| compound | case | functional | remark | result |
|---|---|---|---|---|
| amorphous Ga-Zn oxide (Ga:Zn = 1:5) | Zn atom (neighbours O at 1.88, 1.94 and 2.21 Å; nearest metal Zn at 2.80 Å; 1.83 Å from the defect) at an O vacancy (charge +1; the missing O was bonded to 1 Ga and 2 Zn; nearest metals Ga at 1.8 Å, Zn at 1.8 Å, Zn at 1.8 Å, Zn at 3.1 Å and Zn at 3.4 Å) | r²SCAN | not checked against measurements; a learned potential made the glass; the isotropic part lacks core polarization; this form is never the stable one in HSE06 | A_iso(⁶⁷Zn) 90.0 MHz; smallest-magnitude principal value of the ⁶⁷Zn hyperfine tensor 82.0 MHz; intermediate-magnitude principal component of the zinc-67 hyperfine interaction 85.0 MHz; ⁶⁷Zn hyperfine principal value (largest in magnitude) 103 MHz |
| amorphous gallium zinc oxide with an atomic Ga:Zn ratio of 1:1 | Zn atom (neighbours O at 1.87, 1.96, 2.01 and 2.07 Å; nearest metal Ga at 2.76 Å; 3.25 Å from the defect) at interstitial H (charge 0; as H on metal; nearest metals Zn at 1.8 Å, Zn at 1.9 Å, Zn at 3.0 Å, Ga at 3.2 Å and Zn at 3.3 Å) | HSE06 on r²SCAN geometries | a learned potential made the glass; the structure isn't a minimum in HSE06; the isotropic part lacks core polarization; this form is never the stable one in HSE06 | A_iso(⁶⁷Zn) -4.1 MHz; smallest-magnitude principal value of the ⁶⁷Zn hyperfine tensor -3.4 MHz; intermediate-magnitude principal component of the zinc-67 hyperfine interaction -4.0 MHz; ⁶⁷Zn hyperfine principal value (largest in magnitude) -5.0 MHz |
| amorphous InGaZnO4 of low density (5.53 g/cm³) | Zn atom (neighbours O at 1.94, 1.99, 2.04 and 2.35 Å; nearest metal Ga at 2.96 Å; 6.34 Å from the defect) at an O vacancy holding one H (charge 0; as H on metal; the missing O was bonded to 1 In, 2 Ga and 1 Zn; nearest metals Ga at 1.8 Å, In at 2.5 Å, Ga at 2.6 Å, Zn at 2.6 Å and Zn at 3.3 Å) | r²SCAN | not checked against measurements; a learned potential made the glass; it may ionize in a larger cell; the isotropic part lacks core polarization; this form is never the stable one in HSE06 | A_iso(⁶⁷Zn) 18.6 MHz; smallest-magnitude principal value of the ⁶⁷Zn hyperfine tensor 18.4 MHz; intermediate-magnitude principal component of the zinc-67 hyperfine interaction 18.5 MHz; ⁶⁷Zn hyperfine principal value (largest in magnitude) 19.1 MHz |
| amorphous gallium zinc oxide with an atomic Ga:Zn ratio of 1:2 | Zn atom (neighbours O at 2.04, 2.05, 2.07, 2.19 and 2.20 Å; nearest metal Ga at 2.84 Å; 4.2 Å from the defect) at an O vacancy (charge +1; the missing O was bonded to 2 Ga and 2 Zn; nearest metals Zn at 1.7 Å, Ga at 1.8 Å, Ga at 2.2 Å, Zn at 2.9 Å and Ga at 3.6 Å) | r²SCAN | not checked against measurements; a learned potential made the glass; the isotropic part lacks core polarization; this form is never the stable one in HSE06 | A_iso(⁶⁷Zn) 14.2 MHz; smallest-magnitude principal value of the ⁶⁷Zn hyperfine tensor 14.0 MHz; intermediate-magnitude principal component of the zinc-67 hyperfine interaction 14.1 MHz; ⁶⁷Zn hyperfine principal value (largest in magnitude) 14.4 MHz |
| amorphous InGaZnO_x (In/Ga/Zn molar ratio 1/3/6) | Zn atom (neighbours O at 1.86, 1.91 and 1.92 Å; nearest metal Zn at 2.98 Å; 2.32 Å from the defect) at an O vacancy (charge +1; the missing O was bonded to 1 In, 1 Ga and 2 Zn; nearest metals Ga at 1.9 Å, Zn at 2.0 Å, Zn at 2.3 Å, In at 2.8 Å and Ga at 3.5 Å) | r²SCAN | not checked against measurements; a learned potential made the glass; the isotropic part lacks core polarization; this form is never the stable one in HSE06 | A_iso(⁶⁷Zn) -8.7 MHz; smallest-magnitude principal value of the ⁶⁷Zn hyperfine tensor -5.2 MHz; intermediate-magnitude principal component of the zinc-67 hyperfine interaction -10.0 MHz; ⁶⁷Zn hyperfine principal value (largest in magnitude) -10.9 MHz |
| amorphous InGaZnO_x (In/Ga/Zn molar ratio 1/1/4) | Zn atom (neighbours O at 1.92, 1.93, 2.02 and 2.04 Å; nearest metal Ga at 2.88 Å; 2.36 Å from the defect) at interstitial H (charge 0; as H on metal; nearest metals Zn at 1.8 Å, Zn at 2.1 Å, Ga at 2.4 Å, Zn at 2.4 Å and Zn at 2.9 Å) | LAK on r²SCAN geometries | a learned potential made the glass; the isotropic part lacks core polarization; this form is never the stable one in HSE06 | A_iso(⁶⁷Zn) -10.1 MHz; smallest-magnitude principal value of the ⁶⁷Zn hyperfine tensor -9.4 MHz; intermediate-magnitude principal component of the zinc-67 hyperfine interaction -9.9 MHz; ⁶⁷Zn hyperfine principal value (largest in magnitude) -10.8 MHz |
| amorphous InGaZnO_x (In/Ga/Zn molar ratio 1/3/2) | Zn atom (neighbours O at 1.92, 1.92 and 1.97 Å; H at 1.80 and 1.92 Å; nearest metal Zn at 2.94 Å; 1.8 Å from the defect) at an O vacancy holding two H (charge +1; as two H on metals; the missing O was bonded to 1 In, 1 Ga and 2 Zn; nearest metals Ga at 1.7 Å, Zn at 1.9 Å, Zn at 2.3 Å, In at 2.8 Å and Zn at 3.5 Å) | r²SCAN | a learned potential made the glass; the isotropic part lacks core polarization; this form is never the stable one in HSE06 | A_iso(⁶⁷Zn) -18.5 MHz; smallest-magnitude principal value of the ⁶⁷Zn hyperfine tensor -3.1 MHz; intermediate-magnitude principal component of the zinc-67 hyperfine interaction -21.0 MHz; ⁶⁷Zn hyperfine principal value (largest in magnitude) -31.3 MHz |
| amorphous InGaZnO_x (In/Ga/Zn molar ratio 1/1/2) | Zn atom (neighbours O at 1.90, 1.93 and 1.98 Å; nearest metal Ga at 3.08 Å; 2.06 Å from the defect) at an O vacancy (charge +1; the missing O was bonded to 1 Ga and 3 Zn; nearest metals Ga at 1.6 Å, Zn at 2.0 Å, Zn at 2.1 Å, Zn at 2.3 Å and Zn at 3.3 Å) | r²SCAN | not checked against measurements; a learned potential made the glass; the isotropic part lacks core polarization; this form is never the stable one in HSE06 | A_iso(⁶⁷Zn) 28.7 MHz; smallest-magnitude principal value of the ⁶⁷Zn hyperfine tensor 24.0 MHz; intermediate-magnitude principal component of the zinc-67 hyperfine interaction 25.0 MHz; ⁶⁷Zn hyperfine principal value (largest in magnitude) 37.2 MHz |
| amorphous InGaZnO_x (In/Ga/Zn molar ratio 3/1/2) | Zn atom (neighbours O at 1.92, 1.97, 2.00 and 2.05 Å; H at 1.73 Å; nearest metal In at 2.93 Å; 1.73 Å from the defect) at interstitial H (charge 0; as H on metal; nearest metals Zn at 1.7 Å, In at 1.9 Å, In at 2.8 Å, Zn at 2.9 Å and Zn at 3.0 Å) | HSE06 on r²SCAN geometries | a learned potential made the glass; the structure isn't a minimum in HSE06; the isotropic part lacks core polarization; this form is never the stable one in HSE06 | A_iso(⁶⁷Zn) -72.0 MHz; smallest-magnitude principal value of the ⁶⁷Zn hyperfine tensor -57.3 MHz; intermediate-magnitude principal component of the zinc-67 hyperfine interaction -71.4 MHz; ⁶⁷Zn hyperfine principal value (largest in magnitude) -87.3 MHz |
| amorphous indium zinc oxide with an atomic In:Zn ratio of 1:2 | metal with the most spin at an O vacancy (charge +1) | HSE06 on r²SCAN geometries | not checked against measurements; a learned potential made the glass; the isotropic part lacks core polarization; such forms are almost never the stable ones; most sites may ionize in a larger cell | isotropic ⁶⁷Zn hyperfine coupling (mean over 5 sites where that is Zn) 184 MHz; isotropic ⁶⁷Zn hyperfine coupling (lowest of 5 sites where that is Zn) 113 MHz; isotropic ⁶⁷Zn hyperfine coupling (highest of 5 sites where that is Zn) 310 MHz; scatter (1σ) of the isotropic ⁶⁷Zn hyperfine coupling (over 5 sites where that is Zn) 80 MHz |
| amorphous In-Ga-Zn oxide (In:Ga:Zn = 1:2:1) | Zn atom (neighbours O at 1.91, 1.92 and 2.09 Å; nearest metal Zn at 2.92 Å; 1.76 Å from the defect) at an O vacancy (charge +1; the missing O was bonded to 1 Ga and 3 Zn; nearest metals Zn at 1.8 Å, Zn at 1.8 Å, Zn at 2.1 Å, Ga at 2.7 Å and In at 3.5 Å) | HSE06 on r²SCAN geometries | not checked against measurements; a learned potential made the glass; it may ionize in a larger cell; the isotropic part lacks core polarization; this form is never the stable one in HSE06 | A_iso(⁶⁷Zn) 219 MHz; smallest-magnitude principal value of the ⁶⁷Zn hyperfine tensor 210 MHz; intermediate-magnitude principal component of the zinc-67 hyperfine interaction 212 MHz; ⁶⁷Zn hyperfine principal value (largest in magnitude) 235 MHz |
| amorphous indium zinc oxide with an atomic In:Zn ratio of 1:3 | Zn atom (neighbours O at 1.91, 1.98, 1.99 and 2.05 Å; H at 2.24 Å; nearest metal Zn at 2.70 Å; 2.24 Å from the defect) at interstitial H (charge 0; as H on metal; nearest metals Zn at 1.7 Å, Zn at 2.0 Å, Zn at 2.2 Å, Zn at 2.7 Å and Zn at 2.8 Å) | HSE06 on r²SCAN geometries | a learned potential made the glass; the structure isn't a minimum in HSE06; the isotropic part lacks core polarization; this form is never the stable one in HSE06 | A_iso(⁶⁷Zn) -17.5 MHz; smallest-magnitude principal value of the ⁶⁷Zn hyperfine tensor -16.2 MHz; intermediate-magnitude principal component of the zinc-67 hyperfine interaction -18.0 MHz; ⁶⁷Zn hyperfine principal value (largest in magnitude) -18.5 MHz |
| amorphous In-Zn oxide (In:Zn = 1:5) | Zn atom (neighbours O at 1.97, 2.02, 2.02 and 2.22 Å; H at 1.67 Å; nearest metal Zn at 2.86 Å; 1.67 Å from the defect) at interstitial H (charge 0; as H on metal; nearest metals Zn at 1.7 Å, Zn at 1.7 Å, Zn at 2.6 Å, Zn at 2.8 Å and Zn at 2.9 Å) | LAK on r²SCAN geometries | a learned potential made the glass; the isotropic part lacks core polarization; this form is never the stable one in HSE06 | A_iso(⁶⁷Zn) -39.4 MHz; smallest-magnitude principal value of the ⁶⁷Zn hyperfine tensor -24.5 MHz; intermediate-magnitude principal component of the zinc-67 hyperfine interaction -34.7 MHz; ⁶⁷Zn hyperfine principal value (largest in magnitude) -59.0 MHz |
| amorphous gallium zinc oxide with an atomic Ga:Zn ratio of 5:1 | Zn atom (neighbours O at 1.93, 1.94 and 1.97 Å; nearest metal Ga at 2.95 Å; 2.34 Å from the defect) at an O vacancy (charge +1; the missing O was bonded to 2 Ga and 1 Zn; nearest metals Ga at 1.5 Å, Zn at 2.3 Å, Ga at 2.4 Å, Ga at 3.0 Å and Zn at 3.5 Å) | r²SCAN | not checked against measurements; a learned potential made the glass; the isotropic part lacks core polarization; this form is never the stable one in HSE06 | A_iso(⁶⁷Zn) 30.9 MHz; smallest-magnitude principal value of the ⁶⁷Zn hyperfine tensor 27.4 MHz; intermediate-magnitude principal component of the zinc-67 hyperfine interaction 29.1 MHz; ⁶⁷Zn hyperfine principal value (largest in magnitude) 36.2 MHz |